rhombohedral FeSnS3 (R3m, rhombohedral) was studied in rev-vdW-DF2 (remark: not the ground state), where its density equals 4.809 g/cm³, its mean distance to the nearest neighbour equals 2.410 Å, its lattice constant a equals 3.528 Å, its lattice constant c equals 26.01 Å and its mean distance from the Fe site to its 6 nearest neighbours equals 2.328 Å. Within DFT-r2SCAN, trigonal Mg3SSe2 (P-3m1, trigonal) is found to have a density of 3.749 g/cm³, a mean distance to the nearest neighbour of 2.676 Å, a lattice constant a of 3.800 Å, a lattice constant c of 9.310 Å and a mean distance from the Mg site to its 6 nearest neighbours of 2.688 Å. triclinic TaNbSb2 (P1, triclinic) (P1 order) was studied in DFT-PBEsol, where its density equals 10.39 g/cm³, its mean distance to the nearest neighbour equals 2.771 Å, its lattice constant a equals 6.582 Å, its lattice constant b equals 7.399 Å and its lattice constant c equals 7.401 Å. Within DFT-PBEsol, cubic TiV4Mo (F-43m, cubic) is found to have a density of 6.850 g/cm³, a mean distance to the nearest neighbour of 2.600 Å, a lattice constant a of 6.959 Å and a mean distance from the Ti site to its 16 nearest neighbours of 2.917 Å. trigonal Cu2CdSiO4 (P-3m1, trigonal) was studied in DFT-PBE, where its density equals 5.547 g/cm³, its mean distance to the nearest neighbour equals 1.913 Å, its lattice constant a equals 3.095 Å, its lattice constant c equals 11.97 Å and its mean distance from the Cd site to its 6 nearest neighbours equals 2.250 Å. Within DFT-PBEsol, EuBi3 (P4/mmm) (-1.5% biaxial strain in the (001) plane) is found to have a density of 10.94 g/cm³ and a strain normal to the (001) plane of 2.184 %. Within PBE+D3(BJ), In2Te3 (R-3m) is found to have a density of 6.823 g/cm³, a mean distance to the nearest neighbour of 2.950 Å, a lattice constant a of 4.286 Å, a lattice constant c of 28.11 Å and a mean distance from the In site to its 6 nearest neighbours of 3.016 Å. In experiments on it, a = 4.27, c = 29.65 Å (tetradymite type, high-pressure phase). In experiments on In2Te3 (F-43m), the density is 5.78 g/cm³ (300 K). rhombohedral C3Si3N8 (R-3m, rhombohedral) was studied in DFT-PBEsol, where its density equals 4.074 g/cm³, its mean distance to the nearest neighbour equals 1.619 Å, its lattice constant a equals 5.137 Å, its lattice constant c equals 12.43 Å and its mean distance from the C site to its first shell of neighbours equals 1.656 Å. Within DFT-PBEsol, tetragonal GeBiSbSe4 (I-4m2, tetragonal) is found to have a density of 6.571 g/cm³, a mean distance to the nearest neighbour of 2.807 Å, a lattice constant a of 5.707 Å, a lattice constant c of 11.16 Å and a mean distance from the Se site to its first shell of neighbours of 2.846 Å. Within DFT-PBE, orthorhombic LaZrNO2 (Pmma, orthorhombic) is found to have a density of 6.277 g/cm³, a mean distance to the nearest neighbour of 2.163 Å, a lattice constant a of 6.023 Å, a lattice constant b of 3.999 Å, a lattice constant c of 6.067 Å and a mean distance from the Zr site to its 6 nearest neighbours of 2.114 Å. Within DFT-PBE, orthorhombic ZrVN2 (Pmmn, orthorhombic) is found to have a density of 6.836 g/cm³, a mean distance to the nearest neighbour of 2.147 Å, a lattice constant a of 3.008 Å, a lattice constant b of 5.342 Å, a lattice constant c of 5.145 Å and a mean distance from the V site to its 6 nearest neighbours of 2.120 Å. monoclinic SnGe3O7 (C2, monoclinic) was studied in DFT-r2SCAN, where its density equals 5.640 g/cm³, its mean distance to the nearest neighbour equals 1.813 Å, its lattice constant a equals 6.946 Å, its lattice constant b equals 8.129 Å, its lattice constant c equals 4.741 Å and its β of the conventional cell equals 99.30 °.